Q: What does PBE give for BaMg2Bi2 (P-3m1) (biaxial ε_∥ = -1.5%, (0001) plane)?
A: The strain component in the direction normal to (0001) is 0.955 %.

Q: What does r2SCAN give for Pd6GeSi2 (P-62m) (+1% biaxial strain in the (0001) plane)?
A: The strain component in the direction normal to (0001) is -1.881 %.

Task: estimate the PBE result for Rb2PdC2 (P-3m1) (biaxial ε_∥ = -0.75%, (0001) plane).
Answer: strain component in the direction normal to (0001) 0.066 %

Task: estimate the r2SCAN result for InAlPSb (R3m) (biaxial ε_∥ = +1%, (0001) plane).
Answer: strain component in the direction normal to (0001) -0.514 %

Task: estimate the r2SCAN result for Au5Pd3Sn8 (P-3m1) (biaxial ε_∥ = -1.5%, (0001) plane).
Answer: strain component in the direction normal to (0001) 1.611 %

Task: estimate the PBE result for tellurium-I (biaxial ε_∥ = +1%, (0001) plane).
Answer: strain component in the direction normal to (0001) -0.659 %

Task: estimate the PBE result for GaAlSb2 (R3m) (biaxial ε_∥ = +0.5%, (0001) plane).
Answer: strain component in the direction normal to (0001) -0.233 %

Task: estimate the PBEsol result for Ge7Si3 (R3m) (biaxial ε_∥ = +3%, (0001) plane).
Answer: strain component in the direction normal to (0001) -1.181 %

Q: What does PBEsol give for TiNbAlC (P-3m1) (biaxial ε_∥ = +1.5%, (0001) plane)?
A: The strain component in the direction normal to (0001) is -0.900 %.

Q: What does PBEsol give for W2MoN3 (P-6m2) (biaxial ε_∥ = -1%, (0001) plane)?
A: The strain component in the direction normal to (0001) is 0.656 %.

Task: estimate the r2SCAN result for Ta2NbMoP4 (P3m1) (biaxial ε_∥ = +3%, (0001) plane).
Answer: strain component in the direction normal to (0001) -2.051 %

Q: What does rev-vdW-DF2 give for PbTiCSe (R3m) (biaxial ε_∥ = -1.5%, (0001) plane)?
A: The strain component in the direction normal to (0001) is 0.928 %.

Task: estimate the PBEsol result for Li3Al2 (R-3m) (biaxial ε_∥ = +3%, (0001) plane).
Answer: strain component in the direction normal to (0001) -0.130 %

Task: estimate the PBEsol result for 4H-ZnSe (P63mc) (+2.4% biaxial strain in the (0001) plane).
Answer: strain component in the direction normal to (0001) -1.457 %

Q: What does LDA give for GaAl2P3 (P3m1) (-1.6% biaxial strain in the (0001) plane)?
A: The strain component in the direction normal to (0001) is 0.880 %.

Q: What does PBE give for β-Si3N4 (P63/m) (+1.5% biaxial strain in the (0001) plane)?
A: The strain component in the direction normal to (0001) is -0.553 %.